formula, space group, case, method, result
rhombohedral Pt3CoAl4, R3, -, LDA, electronic density of states near the Fermi level (within about 0.2 eV) 0.583 states/eV per atom
hexagonal LaGe2, P6/mmm, -, r2SCAN, electronic density of states near the Fermi level (within about 0.2 eV) 0.652 states/eV per atom; ⟨vF⟩ 5.825 10⁵ m/s
rhombohedral ordered YSc0.5Al0.5N2, R3m, -, PET-OMat-S+D3(BJ) (machine-learned potential), C44 122.2 GPa
rutile GeO2, P42/mnm, +1% biaxial strain in the (100) plane, revPBE+D3(BJ), strain energy Es 2.111 meV/atom; half-trace of the in-plane stress tensor (compression negative) 3.640 GPa